RPBE//r2SCAN+rVV10 gives the reaction O-H* + (O)2Ti(OiPr)2* → (O)3Ti(OiPr)* + iPrOH (later ligand exchange; following O-H* + Ti(OiPr)4 → O-Ti(OiPr)3* + iPrOH and then O-H* + O-Ti(OiPr)3* → (O)2Ti(OiPr)2* + iPrOH; the grafted Ti is bonded to two O of the surface) on anatase TiO₂(001) ALD starting surface with 4.7 terminal hydroxyls (OH) per nm² (surface cell area 1.28 nm²) (remark: r2SCAN+rVV10 missed its lab check on barriers; may be largely strain) an activation energy of 0.70 eV, an E_b,rev referenced to the adsorbed products of 0.01 eV and an effective energy barrier including the desorption step (largest climb from any state to any later state) of 0.81 eV.

ωB97X-D3(BJ) gives gaseous FeH2(CO)2⁻ (doublet, anion of: dicarbonyldihydridoiron) a zero-point vibrational energy (ZPVE) of 0.778 eV, a harmonic wavenumber of the lowest-frequency vibration of 78 cm^-1 and a largest harmonic wavenumber of 2022 cm^-1.

r2SCAN ΔSCF on r2SCAN+rVV10 geometries predicts that a Cl atom (in ClMoO2; bonded to Mo) of the adsorbed product of the step MoO2Cl2 → MoO2Cl* + Cl* on bare GaAs(110) (coverage 0.74 per nm²) (remark: not checked against measurements; the product may have lower forms) has a Cl 2p3/2 XPS shift due to initial-state effects, relative to Mo-bound Cl in MoO₂Cl₂ vapor of 0.06 eV.

HSE06+rVV10 on r2SCAN+rVV10 geometries predicts that one Cs atom on free-standing pristine monolayer 1T-PtSe2 (remark: the same calculation in r2SCAN+rVV10 missed its lab check) has a binding strength at the deepest site, measured from the isolated atom (positive if bound) of 2.14 eV.